Within r²SCAN+rVV10, a Nb-for-Ta substitution (Nb_Ta) in TaW7 in P4/mmm (1 in 4) is found to have a substitution energy of 0.15 eV. A Zn-for-Mo substitution (Zn_Mo) in wolframite-type magnesium molybdate (1 in 4) was studied in r2SCAN, where its net spin moment of the cell equals 4 μB and its largest spin moment on one atom equals 0.892 μB. Within PET-MAD-S 1.6 (machine-learned potential), a Mg-for-Ca substitution (Mg_Ca) in CaIrAl4Si2 in P4/mmm (1 in 4) is found to have a substitution energy of 2.24 eV. a La2Ni2Ga(100) slab in C2/c (13.6 Å film) was studied in r2SCAN, where its mean distance to the nearest neighbour equals 2.578 Å, its distance between the film's outermost nuclei equals 12.25 Å and its shortest distance between two atoms equals 2.406 Å.